Crystal & Space group & Case & Theory & Average nearest-neighbor distance [angstrom] & Minimum first-shell coordination distance d_min of Cu [angstrom] & d_max from Cu to its first coordination shell [angstrom] \\
\hline
Cu2ZnSi2 & C2/m & +2% biaxial strain in the (001) plane, other dimensions held & r²SCAN & 2.428 & 2.400 & 2.714 \\